DFT results

CaCu4P2 (P4_2/mnm) by HSE => theoretical band gap 0.00 eV
CdBe3Te4 (Pmn2_1) by r2SCAN+rVV10 => theoretical band gap 2.16 eV
BaLaGaHfO6 (R3) by r²SCAN => theoretical band gap 4.78 eV
CdBeTe2 (P3m1) by HSE => theoretical band gap 0.99 eV
Na7Mg8Au7HfSn3Sb2O28 (P1) by HSE => theoretical band gap 1.87 eV
GeSb4Te4 (P-3m1) by HSE => theoretical band gap 0.00 eV
BaSr3Te2Se2 (R-3m) by r2SCANh => theoretical band gap 2.66 eV
TiSi2O6 (Ibam) by HSE => theoretical band gap 5.98 eV
Ra3GaN3 (Cmce) by r²SCAN => theoretical band gap 1.29 eV
Hg3GeP2Se2 (P-4m2) by HSE => theoretical band gap 0.00 eV
Na2Si4O9 (P-1) by HSE => theoretical band gap 6.38 eV
LuWN3 (P2_1/m) by r²SCAN => theoretical band gap 2.06 eV